{"compound": "VSi2", "space_group": "P6222", "system": "(10-12) surface, outer planes as cut: V/VSi/Si/Si2 at depths of 0.0/0.4/0.8/1.2 Å", "method": "r2SCAN+rVV10//rev-vdW-DF2", "remark": "not checked against measurements", "work function [eV]": 4.17, "observed": "VSi2 (P6222): work function = 3.2 eV (298 K)"}
{"compound": "gadolinium-doped wurtzite Ga0.75Sc0.25N (12.5% of cation sites)", "system": "σ = 0, single SQS configuration, Ga30Sc12Gd6N48", "method": "LDA", "remark": "not checked against measurements", "lattice constant a [Å]": 3.337, "lattice constant c [Å]": 5.148}
{"compound": "amorphous mixed oxide of indium, gallium and zinc in the atomic proportions 4:1:1", "system": "O atom (of a hydroxyl; neighbours In at 2.13 Å (which has 5 O), In at 2.25 Å (6 O), In at 2.53 Å (6 O); H at 0.978 Å; 0.98 Å from the defect) at interstitial H (charge +1; as a hydroxyl; nearest metals In at 2.4 Å, In at 2.6 Å, In at 2.7 Å, Zn at 2.7 Å and In at 3.1 Å)", "method": "r2SCAN with half a core hole", "remark": "such values missed their lab check; a learned potential made the glass", "shift of the onset of the O K-edge absorption (relative to the same atom without the defect) [eV]": 2.33, "shift of the centroid of the O K-edge absorption (relative to the same atom without the defect) [eV]": 1.50}
{"compound": "Pt 2-atom cluster supported on TiN(111) with a complete F layer occupying the next layer of N sites", "system": "lowest-energy motif found, surface reactions not excluded", "method": "PBEsol", "remark": "the same calculation in r2SCAN+rVV10 missed its lab check; may include a change of the surface itself; it reacts with the surface, and a lower structure may well be missing; the program warned about an electronic state; an idealized termination", "binding energy per atom against free atoms (positive if bound) [eV]": 4.51}